Calculations on Ta(CH3)Cl2_ads → Ta(CH3)Cl_ads + Cl_ads on silicon-terminated TaSi2(10-12) with harmonic transition-state theory on RPBE//rev-vdW-DF2 yield a 300 °C reverse rate constant per site at unit coverages, log10(k/s⁻¹) of 8.6.
With harmonic transition-state theory on rev-vdW-DF2, we obtain for the reaction Ir(C2H4)(Cp)* → Ir(C2H4)* + (Cp)* on Ir(211) (remark: this method missed its lab check on barriers; no saddle, as the path falls straight to the products) a 300 °C reverse rate constant per site at unit coverages, log10(k/s⁻¹) of 3.3.
With harmonic transition-state theory on r2SCAN+rVV10//rev-vdW-DF2, we obtain for the reaction Al(N(CH3)2)2* + NiCl2* → Al(N(CH3)2)2Cl* + NiCl* on Al/Ni-terminated NiAl(110) (remark: the same calculation in rev-vdW-DF2 missed its lab check on barriers) a 300 °C reverse rate constant per site at unit coverages, log10(k/s⁻¹) of 9.5.
With harmonic transition-state theory on optB88-vdW//rev-vdW-DF2, we obtain for the reaction TiBr2* + H* → TiBr* + HBr* on Al-terminated Al3Ti(110) (remark: the same calculation in rev-vdW-DF2 missed its lab check on barriers; the program warned about an electronic state) a 300 °C reverse rate constant per site at unit coverages, log10(k/s⁻¹) of 10.8.